Calculated properties

## hexagonal molybdenum phosphide (P6̄m2), vacancy-mediated tungsten diffusion, on Mo's site, paired with a vacancy of Mo
optB86b-vdW on r2SCAN geometries results
remark: not checked against measurements; a structure wasn't relaxed in its final electronic state
impurity–vacancy binding energy (positive if attractive): 0.12 eV

## amorphous In-Ga mixed oxide with a molar In-to-Ga ratio of 1:1, O atom (bonded to 1 In and 3 Ga; to 1 In and 2 Ga without the defect; 2.99 Å from the defect) at an O vacancy holding two H (charge 0; as two H on metals; the missing O was bonded to 2 In and 1 Ga; nearest metals Ga at 1.7 Å, In at 2.2 Å, In at 2.2 Å, In at 3.6 Å and Ga at 3.7 Å)
HSE06 on r2SCAN geometries results
remark: such values missed their lab check; a learned potential made the glass
C_Q (e²qQ/h) of ¹⁷O: -2.82 MHz

## amorphous Ga-Zn mixed oxide with a molar Ga-to-Zn ratio of 1:1, O atom (bonded to 2 Ga and 1 Zn; 1.61 Å from the defect) at interstitial H (charge +1; as a hydroxyl; nearest metals Ga at 2.3 Å, Zn at 2.4 Å, Zn at 2.5 Å, Ga at 2.7 Å and Ga at 2.8 Å)
LAK on r2SCAN geometries results
remark: such values missed their lab check; a learned potential made the glass
C_Q (e²qQ/h) of ¹⁷O: 2.80 MHz

## gallium arsenide, hydrogen-gallium pair (Hᵢ–Ga_{As}), charge -1, Cs symmetry, local vibrational mode: the 2nd highest of 3
PBEsol at r2SCAN's lattice results
remark: the cell may be too small
vibrational wavenumber in the harmonic approximation using a cell with 64 sites and a single k point: 1014 1/cm

## ruthenium (101̄0) surface, bare before adsorption, with 8.7 × 10¹⁴ H atoms/cm² adsorbed, 0.92 nm² cell
RPBE//r2SCAN+rVV10 results
remark: its electronic state is in doubt; r2SCAN+rVV10 missed its lab check on level shifts; r2SCAN+rVV10's magnetism here may be an artefact
surface work function: 5.40 eV
ΔΦ relative to the unmodified surface: 0.84 eV

## alpha-aluminum oxide, substitutional magnesium impurity at the aluminum site (Mg_{Al}), charge +1, spin 1, about C1 symmetry, nucleus: Al with 6 O at 1.83 to 1.99 Å, 6.6 Å from the atom with the most spin
HSE06 results
quadrupole coupling constant CQ(²⁷Al): -2.52 MHz
asymmetry parameter η: 0.49
net spin within the atom's Voronoi cell: -0.008 electrons
atomic s spin population ρs (PAW sphere): -0.003 electrons
integrated p spin density inside the atomic PAW sphere: -0.005 electrons
d-projected spin magnetization within the atom's PAW sphere: -0.002 electrons

## amorphous In-Ga oxide (In:Ga = 1:2), In atom (bonded to 4 O; 3.12 Å from the defect) at interstitial H (charge -1; as H on metal; nearest metals In at 1.7 Å, In at 2.3 Å, Ga at 3.0 Å, In at 3.1 Å and Ga at 3.1 Å)
LAK on r2SCAN geometries results
remark: such values missed their lab check, which had only other elements; a learned potential made the glass; usually not the lowest form at this charge
¹¹⁵In C_Q: -291 MHz

## amorphous indium gallium zinc oxide with an atomic ratio of In:Ga:Zn = 1:3:6, O atom (bonded to 1 Ga and 2 Zn at 1.83 to 1.97 Å) (the higher in coupling of 2 such), defect-free, quenched sample 8
r2SCAN with semicore states results
remark: such values missed their lab check; a learned potential made the glass
C_Q (e²qQ/h) of ¹⁷O: 4.24 MHz

## amorphous Ga-Zn mixed oxide with a molar Ga-to-Zn ratio of 5:1, Zn atom (bonded to 5 O and 1 H; to 6 O without the defect; 2.05 Å from the defect) at interstitial H (charge -1; as H on metal; nearest metals Ga at 1.6 Å, Zn at 2.0 Å, Ga at 3.1 Å, Zn at 3.1 Å and Zn at 3.2 Å)
LAK on r2SCAN geometries results
remark: such values missed their lab check; a learned potential made the glass; usually not the lowest form at this charge; includes a lasting rearrangement of the glass
nuclear quadrupole coupling constant C_Q of ⁶⁷Zn: -14.6 MHz

## a CuInP2S6-type monolayer of AgGaP2S6, in a form with no polar shift, on its own relaxed lattice
r2SCAN+rVV10 results
remark: not checked against measurements; it has no polar well
relative energy with respect to the polar structure: 0.0 meV per 10-atom cell

## loss of one H atom from adsorbed CHC to the Si/Ti-terminated Ti₅Si₃(0001) surface, leaving C2* and H*
r2SCAN+rVV10//rev-vdW-DF2 results
remark: not checked against measurements; run without spin, with rev-vdW-DF2's change with spin added; the program warned about an electronic state; an adsorbed atom has sunk below the surface
ΔEr (each adsorbed species calculated separately): -1.44 eV

## intermediate of the gas-phase ligand exchange AlH(CH3CH(CH3)O)(CH3) + AlH3 → AlH2(CH3CH(CH3)O) + AlH2(CH3), singlet, with both the old and the new bonds
PBE0-D3(BJ)//ωB97X-D3(BJ) results
remark: not checked against measurements
ΔH(298 K) relative to separated reactants: -111.9 kJ/mol

## fluorinated monoclinic ZrO2(-111), with 18.0 F per nm², reaction Zr(C2H5)3* + F* + Zn(C2H5)2(g) → Zr(C2H5)4* + ZnF(C2H5)(g) at a top Zr atom (originally bonded to 6 F; already out on the surface, 6.4 Å from its lattice site), in a rebuilt form of the surface, 1.33 nm² cell
rev-vdW-DF2//r2SCAN+rVV10 results
remark: not checked against measurements; includes a rearrangement of the surface; the surface has many rebuilt forms, and lower ones may exist; the surface is metastable, as it has a lower form
reaction energy ΔE for taking up the ligand: 1.69 eV

## gas-phase proton-transfer reaction AlH(CH₃)₂ + H₂O₂ → AlH(CH₃)(OOH) + CH₄
ωB97X-D3(BJ) results
S(TS) − S(separated reactants) at 298 K and 1 bar on the singlet spin surface: -165.7 J/(mol K)
ΔZPVE from the separated reactants to the singlet TS: -1.5 kJ/mol

## AlN(0001) with 75% F coverage relative to the top-layer Al sites, surface Al atom (bonded to 3 N, and to N of the adsorbate; 1.8 Å below the adsorbate-free surface's top heavy atom) beside intact adsorbed NH3, coverage 1.00 per nm²
r2SCAN ΔSCF on r2SCAN+rVV10 geometries results
remark: its lab check passed, but had no case like this; the slab has an unscreened polarization field; the slab's own field lowers the top's lines by roughly 0.55 eV against the substrate's; a bond of the surface opens
Al 2p3/2 core-level shift with respect to the substrate line: 0.03 eV
Al 2p3/2 initial-state shift vs. the substrate line: -0.23 eV

## bare Ti(0001) substrate, ordered monolayer of the carboxylic acid C11H5F17O2 (R-COOH → RCOO* + ½ H2, R = 1H,1H,2H,2H-perfluorodecyl), 2.69 molecules per nm², 1 per cell
rev-vdW-DF2 results
remark: this kind of calculation missed its lab check; r2SCAN+rVV10's magnetism here may be an artefact; such changes were mostly too negative; a carboxylate has bent over, and binds through its carbon too; without spin, though the layer may be magnetic
overlayer-induced change in work function ΔW: -0.85 eV

## bare α-quartz SiO₂(0001), closed by siloxane bridges, surface Si atom (bonded to 3 O, and to N of the adsorbate; 0.5 Å below the adsorbate-free surface's top heavy atom) beside the adsorbed product of the step Hf(NEtMe)4 → Hf(NEtMe)3* + NEtMe*, coverage 0.70 per nm²
r2SCAN ΔSCF on r2SCAN+rVV10 geometries results
remark: its lab check passed, but had no case like this; the product may have lower forms
Si 2p3/2 initial-state shift vs. the substrate line: 0.65 eV

## amorphous indium gallium zinc oxide with an atomic ratio of In:Ga:Zn = 3:2:1, Zn atom (neighbours O at 1.97, 2.02, 2.05, 2.14 and 2.16 Å; nearest metal In at 2.84 Å), defect-free, quenched sample 4
r2SCAN ΔSCF results
remark: not checked against measurements; a learned potential made the glass
EB(Zn 2p) − ⟨EB(Zn 2p, defect-free film)⟩: -0.03 eV

## zincblende ZnS(110) surface with one H₂S adsorbed per surface Zn atom and 1/3 of the molecules dissociated to SH + H, band of the rock of SH2 bonded to Zn (mixed with the wag of SH2 bonded to Zn; 3 modes per cell) at the reacting site before the step S-H* + MoO2Cl2 → S-MoO2Cl* + HCl, 1.2 nm² cell
rev-vdW-DF2 results
harmonic band position averaged over modes with intensities as weights: 595 1/cm

## tetragonal dititanium nitride (P4₂/mnm), substitutional iridium impurity at the nitrogen site (Ir_{N})
r2SCAN results
remark: not checked against measurements
Ir impurity formation energy, referenced to bulk Ir and N₂: 6.77 eV

## gas-phase MoH₂Cl₂ + AlH₃ ligand-exchange product complex before dissociation into MoH₃Cl and AlH₂Cl, triplet
ωB97X-D3(BJ) results
r(Mo–Cl) of the scissile bond: 4.08 angstrom
Mo–Cl Mayer BO (bond cleaved in the reaction): 0.03
r(Al–H) of the scissile bond: 2.16 angstrom
Al–H Mayer BO (bond cleaved in the reaction): 0.13
Mo-H bond distance (bond that forms during the reaction): 1.66 angstrom
Mayer bond order of the Mo–H bond formed in the reaction: 0.80

## amorphous In-Ga-Zn oxide (In:Ga:Zn = 2:1:3), In atom (bonded to 5 O; to 6 O without the defect; 2.21 Å from the defect) at an O vacancy (charge +2; the missing O was bonded to 3 In and 1 Ga; nearest metals In at 2.2 Å, In at 2.3 Å, In at 2.5 Å, Ga at 2.6 Å and Ga at 3.1 Å)
r2SCAN results
remark: such values missed their lab check, which had only other elements; a learned potential made the glass
¹¹⁵In C_Q: 220 MHz
electric field gradient asymmetry parameter: 0.46

## 4H-silicon carbide, carbon self-interstitial paired with a substitutional vanadium impurity at the silicon site, 4H polytype, charge +3, on the Si site with 4 C at 1.88 to 1.89 Å, atom: V with 5 C at 1.85 to 2.10 Å and 3 Si at 2.45 to 2.55 Å, part of the defect
HSE06 ΔSCF on r2SCAN geometries results
remark: such values missed their lab check, which had only other elements
2p binding-energy shift of V with respect to vanadium (V) on a Si site, q = +1: -0.09 eV

## amorphous Ga-Zn mixed oxide with a molar Ga-to-Zn ratio of 1:2, O atom (bonded to 1 Ga and 3 Zn; 3.30 Å from the defect) at an O vacancy holding one H (charge +1; as H on metal; the missing O was bonded to 2 Ga and 1 Zn; nearest metals Zn at 1.9 Å, Ga at 2.0 Å, Ga at 2.4 Å, Zn at 3.2 Å and Ga at 3.3 Å)
HSE06 on r2SCAN geometries results
remark: such values missed their lab check; a learned potential made the glass
C_Q (e²qQ/h) of ¹⁷O: 2.16 MHz